Calculated properties

Al8P3As4Sb (Pm), neutral Al-on-Sb antisite, 64-atom cell | HSE06 | average outward movement of the atoms coordinating the defect site -0.087 Å | maximum host-atom displacement 0.468 Å
Ta3W2 (I4/mmm), Mo substituting for W, 1 in 10 | LDA (remark: doubtful: it includes the strain energy of another functional's geometry) | substitution energy -0.2 eV
Mn7CrCo (Fmm2) | MACE-MPA-0 (machine-learned potential) | Θ$_D$ (elastic) 377.3 K
orthorhombic MnAl$_6$, Ag substitutional on Mn, sublattice concentration 1/6 | r2SCAN | average DOS within approximately ±0.4 eV of the Fermi level 0.304 states/eV per atom
ordered Ta$_{0.25}$Nb$_{0.75}$Zn$_3$ (P-6m2, hexagonal) | HSE06 | E$_f$ 0.0 eV/atom
IrIn$_2$, (110)-oriented film, about 9 Å thick, with zinc in place of the outermost indium | HSE06 | work function 4.4 eV
Ti5MnRh4 (P4/mmm), (110) surface, 6.3 Å film | r2SCAN (remark: doubtful) | average nearest-neighbor distance ⟨d$_{NN}$⟩ 2.588 Å | vertical distance between the film's topmost and bottommost nuclei 4.717 Å | smallest interatomic separation 2.533 Å
Hf$_3$Sn$_2$S$_5$Se$_5$ (P3m1, trigonal) | r2SCAN+rVV10 | calculated largest energy gap near the Fermi level 0.622 eV | calculated occupied-unoccupied gap 0.622 eV
In$_6$AlSb$_7$ (R3, rhombohedral) | r2SCANh | calculated largest energy gap near the Fermi level 0.781 eV | calculated occupied-unoccupied gap 0.781 eV
Ga$_4$AlN$_3$P$_2$ (C2, monoclinic), (100) facet, 3.8 Å slab | PBEsol | average nearest-neighbor distance ⟨d$_{NN}$⟩ 1.972 Å | vertical distance between the film's topmost and bottommost nuclei 2.548 Å | smallest interatomic separation 1.866 Å
U2N3 (P-3m1), (10-11) surface, 8.3 Å film | SevenNet-l3i5 (machine-learned potential) | surface energy σ 1.5 J m⁻²
K$_2$NaRhH$_6$ (P-3m1, trigonal), Ba substitutional on K, sublattice concentration 1/12 | PBEsol | substitution energy -0.2 eV
BeZnTe$_2$ (P-4m2, tetragonal), neutral Be-site vacancy, pure-element reservoirs, 32-atom supercell | MACE-MPA-0 (machine-learned potential) | E$_{form}$ 1.6 eV
ScBi2SbTe6 (Pm), sheet, 1 layer | LDA (remark: doubtful: it includes the strain energy of another functional's geometry) | E$_f$ -0.4 eV/atom
Pt2AuSn4 (R-3m) | PBEsol (remark: without LO-TO splitting) | ω$_{max}$(Γ) 171 cm-1
Ca$_2$Rh (Fm-3m, cubic), (111) facet, 15.7 Å slab | r2SCAN | average nearest-neighbor distance ⟨d$_{NN}$⟩ 2.972 Å | vertical distance between the film's topmost and bottommost nuclei 14.05 Å | smallest interatomic separation 2.955 Å